Sc6RuGe2 (space group P-62m); DFT (r2SCAN); Fermi-level DOS projected onto Sc 3d orbitals (per eV per Sc atom) 0.65; Fermi-level DOS projected onto Ru 4d orbitals (per eV per Ru atom) 0.15; Fermi-level DOS projected onto Ge 4s orbitals (per eV per Ge atom) 0.008; Fermi-level DOS projected onto Ge 4p orbitals (per eV per Ge atom) 0.087
NaClF5 (space group Cmcm); DFT (r2SCAN); Fermi-level DOS projected onto Cl 3p orbitals (per eV per Cl atom) 0.23; Fermi-level DOS projected onto F 2p orbitals (per eV per F atom) 0.066
KRu2P2 (space group I4/mmm); DFT (r2SCAN); Fermi-level DOS projected onto Ru 4d orbitals (per eV per Ru atom) 0.62; Fermi-level DOS projected onto P 3p orbitals (per eV per P atom) 0.33
In2Sn3Bi2 (space group Pnnm); r2SCAN+rVV10; Fermi-level DOS projected onto In 5s orbitals (per eV per In atom) 0.11; Fermi-level DOS projected onto In 5p orbitals (per eV per In atom) 0.23; Fermi-level DOS projected onto Sn 5s orbitals (per eV per Sn atom) 0.066; Fermi-level DOS projected onto Sn 5p orbitals (per eV per Sn atom) 0.34; Fermi-level DOS projected onto Bi 6s orbitals (per eV per Bi atom) 0.023; Fermi-level DOS projected onto Bi 6p orbitals (per eV per Bi atom) 0.53
LaCuAg (space group C2/m); DFT (r2SCAN); Fermi-level DOS projected onto La 5d orbitals (per eV per La atom) 1.07; Fermi-level DOS projected onto La 4f orbitals (per eV per La atom) 0.14; Fermi-level DOS projected onto Cu 3d orbitals (per eV per Cu atom) 0.069; Fermi-level DOS projected onto Ag 4d orbitals (per eV per Ag atom) 0.037
Zr9Co2P4 (space group P4/mbm); DFT (r2SCAN); Fermi-level DOS projected onto Zr 4d orbitals (per eV per Zr atom) 0.72; Fermi-level DOS projected onto Co 3d orbitals (per eV per Co atom) 0.41; Fermi-level DOS projected onto P 3p orbitals (per eV per P atom) 0.074
Y6CO3N2 (space group C2/m); DFT (r2SCAN); Fermi-level DOS projected onto Y 4d orbitals (per eV per Y atom) 0.33; Fermi-level DOS projected onto C 2p orbitals (per eV per C atom) 0.065; Fermi-level DOS projected onto O 2p orbitals (per eV per O atom) 0.042; Fermi-level DOS projected onto N 2p orbitals (per eV per N atom) 0.041
YMgCu2 (space group Amm2); DFT (r2SCAN); Fermi-level DOS projected onto Y 4d orbitals (per eV per Y atom) 1.27; Fermi-level DOS projected onto Cu 3d orbitals (per eV per Cu atom) 0.11
Mn5Rh6Ga (space group Immm); DFT (r2SCAN); Fermi-level DOS projected onto Mn 3d orbitals (per eV per Mn atom) 0.28; Fermi-level DOS projected onto Rh 4d orbitals (per eV per Rh atom) 0.55; Fermi-level DOS projected onto Ga 4s orbitals (per eV per Ga atom) 0.037; Fermi-level DOS projected onto Ga 4p orbitals (per eV per Ga atom) 0.20
Sc3Te (space group Pnma); DFT (r2SCAN); Fermi-level DOS projected onto Sc 3d orbitals (per eV per Sc atom) 0.45; Fermi-level DOS projected onto Te 5s orbitals (per eV per Te atom) 0.003; Fermi-level DOS projected onto Te 5p orbitals (per eV per Te atom) 0.016
Ni2IrSe6 (space group C2/m); r2SCAN+rVV10; Fermi-level DOS projected onto Ni 3d orbitals (per eV per Ni atom) 0.17; Fermi-level DOS projected onto Ir 5d orbitals (per eV per Ir atom) 0.31; Fermi-level DOS projected onto Se 4p orbitals (per eV per Se atom) 0.24
Ca4AuSn8 (space group Pmm2); DFT (r2SCAN); Fermi-level DOS projected onto Ca 3d orbitals (per eV per Ca atom) 0.38; Fermi-level DOS projected onto Au 5d orbitals (per eV per Au atom) 0.085; Fermi-level DOS projected onto Sn 5s orbitals (per eV per Sn atom) 0.046; Fermi-level DOS projected onto Sn 5p orbitals (per eV per Sn atom) 0.44